First-principles data

crystal  symmetry  theory  average volume per atom [Å3/atom]
ordered LiCl0.5Br0.5  Amm2, #38  GGA-PBE  20.8
Cd6S3SeTe2  P3m1, #156  Stillinger-Weber (force field)  28.1